Simulation summary

cubic CoZrLiSi [F4̄3m, cubic] by r²SCAN-L -> formation enthalpy -0.54 eV atom⁻¹
hexagonal Ga₂CuHf₆ [P6̄2m, hexagonal] by MS2 (remark: doubtful: it includes the strain energy of another functional's geometry) -> formation enthalpy -0.31 eV atom⁻¹
tetragonal AuKSe [P4/nmm, tetragonal] by PBEsol -> formation enthalpy -0.47 eV atom⁻¹
cubic GaYF₆ [Fm3̄m, cubic] by HSE06 -> formation enthalpy -3.58 eV atom⁻¹
orthorhombic Al₅Cu₆Nb [Cmmm, orthorhombic] by PET-MAD-S 1.6 (machine-learned potential) (remark: doubtful: it relaxed to a cell whose proportions differ from the given one's by over 8%) -> formation enthalpy -0.16 eV atom⁻¹
orthorhombic SnHg₅Se₅Te [Pmm2, orthorhombic] by GAM -> formation enthalpy -0.06 eV atom⁻¹
tetragonal Al₈Cu₄Lu [I4/mmm, tetragonal] by HSE06 (remark: doubtful: it includes the strain energy of another functional's geometry) -> formation enthalpy -0.30 eV atom⁻¹
rhombohedral TlSiP [R3m, rhombohedral] by r2SCAN -> formation enthalpy 0.16 eV atom⁻¹
orthorhombic C₃H₅F₅NNb [Pna2₁, orthorhombic] by optB88-vdW (remark: doubtful: it includes the strain energy of another functional's geometry) -> formation enthalpy -1.37 eV atom⁻¹
monoclinic Sn₄Au₂Ni [C2/m, monoclinic] by r2SCAN -> formation enthalpy -0.15 eV atom⁻¹
PdPt2 [C2/m] by MACE-MPA-0 (machine-learned potential) -> formation enthalpy -0.03 eV atom⁻¹
FeCd2Al3Ga3 [P-62m] by MS-B86bl (remark: doubtful: it includes the strain energy of another functional's geometry) -> formation enthalpy 0.02 eV atom⁻¹
Mn4OsGe [Cmmm] by PBEsol (remark: doubtful) -> formation enthalpy 0.05 eV atom⁻¹
orthorhombic Pt₇Ni₂ [Fmmm, orthorhombic] by SCAN+rVV10 (remark: doubtful: it includes the strain energy of another functional's geometry) -> formation enthalpy -0.12 eV atom⁻¹
Ge₄Se₃Te, 2D form by PBEsol -> formation enthalpy -0.12 eV atom⁻¹
Cs2SiS3 [C2/m] by HSE06 -> formation enthalpy -1.25 eV atom⁻¹